MgRuGe in Pnma by r2SCAN → width of hyperbolic range 0.00 eV, mean interband ε2 from 800 to 2500 nm 35
La3Ru in Pnma by r2SCAN → width of hyperbolic range 0.00 eV, mean interband ε2 from 800 to 2500 nm 47
CuZnGa in Pnma by r2SCAN → width of hyperbolic range 0.00 eV, mean interband ε2 from 800 to 2500 nm 36
Mg8AuZn2 in C2/m by r2SCAN → width of hyperbolic range 0.00 eV, mean interband ε2 from 800 to 2500 nm 52
TaV2Mo6 in P-1 by r2SCAN → width of hyperbolic range 0.00 eV, mean interband ε2 from 800 to 2500 nm 41
SrNiCu3 in Cmcm by r2SCAN → width of hyperbolic range 0.00 eV, mean interband ε2 from 800 to 2500 nm 45
Ti8C3P2N3 in P-3m1 by r2SCAN → width of hyperbolic range 0.00 eV, mean interband ε2 from 800 to 2500 nm 46
Ba2Au3Zn6 in P-62m by r2SCAN → width of hyperbolic range 0.00 eV, mean interband ε2 from 800 to 2500 nm 45
CaSc2Pd9 in R-3m by r2SCAN → width of hyperbolic range 0.00 eV, mean interband ε2 from 800 to 2500 nm 44
Hf4NiPd in P4/mcc by r2SCAN → width of hyperbolic range 0.00 eV, mean interband ε2 from 800 to 2500 nm 67
Mg4Pt15Al in P4/mmm by r2SCAN → width of hyperbolic range 0.00 eV, mean interband ε2 from 800 to 2500 nm 34
CaYCo2Si4 in Amm2 by r2SCAN → width of hyperbolic range 0.00 eV, mean interband ε2 from 800 to 2500 nm 25
CaCuF6 in R-3m by r2SCAN → width of hyperbolic range 0.11 eV, mean interband ε2 from 800 to 2500 nm 1.7
Ca5Au4Zn in P4/mmm by r2SCAN → width of hyperbolic range 0.00 eV, mean interband ε2 from 800 to 2500 nm 7.1
Sc3Te4 in Cmmm by r2SCAN+rVV10 → width of hyperbolic range 0.00 eV, mean interband ε2 from 800 to 2500 nm 1.7
Nb2AuAl in P4/mmm by r2SCAN → width of hyperbolic range 0.00 eV, mean interband ε2 from 800 to 2500 nm 39
YGa2Ge in P4/mmm by r2SCAN → width of hyperbolic range 0.00 eV, mean interband ε2 from 800 to 2500 nm 49
ZrTi3Pd2 in P4mm by r2SCAN → width of hyperbolic range 0.00 eV, mean interband ε2 from 800 to 2500 nm 42
Mg3Ag2Zn2Ga4 in P-3m1 by r2SCAN → width of hyperbolic range 0.00 eV, mean interband ε2 from 800 to 2500 nm 45
Mg2CuSn in P21/m by r2SCAN → width of hyperbolic range 0.00 eV, mean interband ε2 from 800 to 2500 nm 36
Cs3Ag2PdBr9 in P-3m1 by r2SCAN+rVV10 → width of hyperbolic range 0.00 eV, mean interband ε2 from 800 to 2500 nm 14
BaCu3Si2 in C2/m by r2SCAN → width of hyperbolic range 0.00 eV, mean interband ε2 from 800 to 2500 nm 27
YPd2Zn5 in Immm by r2SCAN → width of hyperbolic range 0.00 eV, mean interband ε2 from 800 to 2500 nm 55
Y8SbTe4Se3 in R-3m by r2SCAN+rVV10 → width of hyperbolic range 0.31 eV, mean interband ε2 from 800 to 2500 nm 17
InBi4 in C2/m by r2SCAN+rVV10 → width of hyperbolic range 0.00 eV, mean interband ε2 from 800 to 2500 nm 71
La4Pd3Cu in Pmm2 by r2SCAN → width of hyperbolic range 0.00 eV, mean interband ε2 from 800 to 2500 nm 26
ScAu5Zn4 in P4/mmm by r2SCAN → width of hyperbolic range 0.00 eV, mean interband ε2 from 800 to 2500 nm 40
InGa3 in P63/mmc by r2SCAN → width of hyperbolic range 0.00 eV, mean interband ε2 from 800 to 2500 nm 96
InNb6Te8 in P-6 by r2SCAN → width of hyperbolic range 0.32 eV, mean interband ε2 from 800 to 2500 nm 9.4
BaIn3 in Cmcm by r2SCAN → width of hyperbolic range 0.00 eV, mean interband ε2 from 800 to 2500 nm 41
AuIn5 in C2/m by r2SCAN → width of hyperbolic range 0.00 eV, mean interband ε2 from 800 to 2500 nm 71
Hf2TaNb5 in I4/mmm by r2SCAN → width of hyperbolic range 0.00 eV, mean interband ε2 from 800 to 2500 nm 36